DFT (PBEsol) run on In3GaTe4 in I422 finished: volume per atom = 29.5 Å³/atom